tetragonal AgCuAsO₄ (No. 82), Pt_Ag, 1 in every 4 substituted
functional: r²SCAN
total magnetization of the cell: 3 μ_B
maximum local spin moment: 0.563 μ_B

orthorhombic Ca₃Pt₃Cu (No. 63), V_Ca⁰ (14-fold site), relative to the pure elements, supercell of 42 atoms
functional: HSE06
remark: doubtful: it includes the strain energy of another functional's geometry
ΔE_f: 3.06 eV